Formula & Symmetry & Functional & Shear modulus of elasticity [GPa] & Young's modulus [GPa] & Poisson ratio & Crystallographic density D$_{x}$ [g/cm^3] & Bulk modulus (K) [GPa] & Universal elastic anisotropy index \\
\hline
C$_{7}$H$_{7}$Ag$_{2}$BrO$_{8}$S & No. 2 & r²SCAN+rVV10 & 8.6 & 23.3 & 0.36 & 3.13 & 23.1 & 8.3 \\